With GGA-PBEsol, we obtain for a substitutional Nb impurity at the Si site in beta-cristobalite silicon dioxide (I-42d) (substitution level 1/16) (remark: doubtful: two programs disagree under PBEsol) a largest atomic spin magnetic moment of 0.509 μ_B.